PBEsol run on K2NaAlAsP (space group Ima2, No. 46) (remark: doubtful: it includes the strain energy of another functional's geometry) finished: formation energy referenced to the Ibam phases of K2NaAlAs2 and K2NaAlP2 = 1.051 meV per atom